Calculated properties

C₇Ta₃Ti₂V₂ in R3̄m, rhombohedral, F_{C} defect (next to 6 Ta), 4.76% F substitution by HSE06 → density of states within about 0.4 eV of the Fermi level 0.215 states/eV per atom
cubic gallium monophosphide, Ru_{Ga} defect, 1 in every 27 substituted by PBEsol (remark: doubtful: the moment doesn't fit the electron count, so bands are partly filled on this k-mesh) → net spin moment of the cell 0.750 μB, largest spin moment on one atom 0.277 μB